According to GGA-PBEsol, SiSn (#194) (remark: doubtful: it includes the strain energy of another functional's geometry) has a relative energy vs. the P-3m1 polymorph of 127.0 meV per atom.

At the DFT-LDA level, Au3In (#187) (remark: doubtful: it includes the strain energy of another functional's geometry) shows a relative energy vs. the P-3m1 polymorph of 3.59 meV per atom.

According to PBE+D3(BJ), BiTe (#194) (initial structure: wurtzite) has a relative energy vs. the P-3m1 polymorph of 373.3 meV per atom.

According to CHGNet 0.3.0 (machine-learned potential), Li2MnF6 (#163) has a relative energy vs. the P-3m1 polymorph of -8.64 meV per atom.